Computed values

compound; space group; case; method; result
InGa4N2As3; R3m; -; DFT-PBEsol; bulk modulus 81 GPa
CoPd4Pt4; Cm; -; DFT (r2SCAN); net spin moment 0.51 μB/atom
Ba2HgO2Br2 (010) surface; C2/m; 4.2 Å slab; HISS+SOC; conduction band minimum below the vacuum level 1.96 eV
Ge2Bi2Se5; P-3m1; isolated sheet, 1 layer thick; rev-vdW-DF2; conduction band minimum below the vacuum level 5.02 eV